DFT results

With DLPNO-CCSD(T)/CBS//B3LYP-D4 plus ωB97M-V/SMD solvation, we obtain for the oxidation of the Si–Si bond in the silicon cluster model Si(SiH$_3$)$_2$(OH)-SiH$_3$ by HO$_2$⁻ in aqueous solution (1 further explicit water, etchant at 1 mol/L, an alternative to the lowest path found, multistep oxidation) (remark: this method missed its lab check; the vibrations don't confirm a saddle; with so few waters the separated reactants lie too high, so the etchant seems too reactive) a Gibbs energy barrier at 25 °C (largest rise from the reactants or any minimum reached first) of 43.9 kJ/mol.

Calculations on the aqueous cleavage of the Si-O bond of Si(OSiH3)3-OH (a cluster model of SiO2) by H3PO4 with H3O⁺ (3 further explicit waters, etchant at 1 mol/L, its parts already together, associative path) with ωB97M-V/C-PCM//B3LYP-D4 (remark: this method missed its lab check) yield a Gibbs energy barrier at 25 °C (largest rise from the reactants or any minimum reached first) of 65.0 kJ/mol and a log10 of the Eyring rate per bond in s⁻¹ (25 °C, 1 mol/L of preassociated etchant) of 1.4.

With PBE0-D3(BJ)/SMD//B3LYP-D4, we obtain for HF$_2$⁻ attack on a GeH(SiH$_3$)(OH)-SiH$_3$ cluster representing SiGe with Ge–Si bond rupture in aqueous medium (3 additional explicit water molecules, 1 M etchant, direct pathway without adduct formation) (remark: this method missed its lab check; ωB97M-V's barriers for Ge and SiGe are far above those from measured etch rates) a Gibbs energy barrier at 25 °C (largest rise from the reactants or any minimum reached first) of 144.2 kJ/mol and a log10 of the Eyring rate per bond in s⁻¹ (25 °C, 1 mol/L of etchant) of -12.5.

With ωB97M-V/SMD//B3LYP-D4, we obtain for the aqueous oxidation of the Si-Si bond of Si(OSiH3)2(SiH3)-SiH3 (a cluster model of silicon under its native oxide) by peracetic acid (explicit solvation by 3 extra waters, 1 molar etchant, oxidation in more than one elementary step) (remark: this method missed its lab check) a Gibbs energy barrier at 25 °C (largest rise from the reactants or any minimum reached first) of 88.1 kJ/mol, a log10 of the Eyring rate per bond in s⁻¹ (25 °C, 1 mol/L of etchant) of -2.6 and a log10 of the second-order Eyring rate constant per bond in L mol⁻¹ s⁻¹ (25 °C, dilute limit) of -2.6.

Calculations on the aqueous cleavage of the Ge-O bond of GeCl3-OGeH3 (a cluster model of GeO2) by HF2⁻ (3 further explicit waters, etchant at 1 mol/L, associative path) with r2SCAN-D4/SMD//B3LYP-D4 (remark: this method missed its lab check; rough, as its top isn't a saddle) yield a Gibbs energy barrier at 25 °C (largest rise from the reactants or any minimum reached first) of 40.5 kJ/mol and a log10 of the Eyring rate per bond in s⁻¹ (25 °C, 1 mol/L of etchant) of 5.7.

With LC-ωPBE-D3(BJ)/SMD//B3LYP-D4, we obtain for HF$_2$⁻ attack on a Si(OH)F$_2$-OSiH$_3$ cluster representing SiO$_2$ with Si–O bond rupture in aqueous medium (4 additional explicit water molecules, 1 M etchant, associative mechanism) (remark: this method missed its lab check) a Gibbs energy barrier at 25 °C (largest rise from the reactants or any minimum reached first, even off the path) of 36.2 kJ/mol and a log10 of the Eyring rate per bond in s⁻¹ (25 °C, 1 mol/L of etchant) of 6.5.

Calculations on aqueous-phase scission of the silicon–nitrogen bond in Si(CH$_3$)$_2$(NH$_2$)-NHSiH$_3$ (a molecular model for SiCN) by H$_3$PO$_4$ (3 additional explicit water molecules, 1 M etchant, associative mechanism) with ωB97M-V/C-PCM//B3LYP-D4 (remark: this method missed its lab check; ωB97M-V's Si-N barriers are far below those from measured etch rates) yield a Gibbs energy barrier at 25 °C (largest rise from the reactants or any minimum reached first) of 28.9 kJ/mol and a log10 of the Eyring rate per bond in s⁻¹ (25 °C, 1 mol/L of etchant) of 7.7.

With ωB97M-V/C-PCM//B3LYP-D4, we obtain for Ge-H bond cleavage in GeH$_2$(SiH$_3$)-H (SiGe cluster model) by aqueous HF$_2$⁻ (3 additional explicit water molecules, 1 M etchant, direct pathway without adduct formation) (remark: this method missed its lab check; ωB97M-V's barriers for Ge and SiGe are far above those from measured etch rates) a Gibbs energy barrier at 25 °C (largest rise from the reactants or any minimum reached first) of 133.1 kJ/mol and a log10 of the Eyring rate per bond in s⁻¹ (25 °C, 1 mol/L of etchant) of -10.5.